Calculated properties

HSE06 at r2SCAN's lattice run on bixbyite In2O3 in Ia-3, N on O's site next to Ti on In's site, charge +3, C1 symmetry finished: N–O bond length at the defect = 1.334 angstrom
transition-state theory on HSE06-D3(BJ)//r2SCAN+rVV10 run on α-cristobalite SiO2(101) with 4.9 single silanols per nm², reaction Ta-O-H* + AlMe3 → Ta-O-AlMe2* + CH4 (next cycle's ligand exchange; following O-H* + TaCl5 → O-TaCl4* + HCl and then O-TaCl4* + H2O → O-TaCl3(OH)* + HCl and then O-TaCl3(OH)* + H2O → O-TaCl2(OH)2* + HCl and then O-TaCl2(OH)2* + H2O → O-TaCl(OH)3* + HCl and then O-TaCl(OH)3* + H2O → O-Ta(OH)4* + HCl; the grafted Ta is bonded to one O and one OH of the surface), 1.63 nm² cell (remark: r2SCAN+rVV10 missed its lab check on barriers) finished: decadic logarithm of the unimolecular rate constant (s⁻¹) for reaction of the adsorbed complex at 100 °C = 4.3, decadic logarithm of the unimolecular rate constant (s⁻¹) for reaction of the adsorbed complex at 200 °C = 6.4, decadic logarithm of the unimolecular rate constant (s⁻¹) for reaction of the adsorbed complex at 300 °C = 7.7, decadic logarithm of the unimolecular rate constant (s⁻¹) for reaction of the adsorbed complex at 400 °C = 8.6